Simulation summary

According to LAK on r2SCAN geometries, an O atom (bonded to 1 In, 1 Ga and 2 Zn at 1.83 to 2.24 Å) in amorphous InGaZnO4 (cooled at 270 K/ps) (defect-free, quenched sample 3) (remark: such values missed their lab check; a learned potential made the glass) has a ¹⁷O quadrupole coupling constant (C_Q) of 2.56 MHz.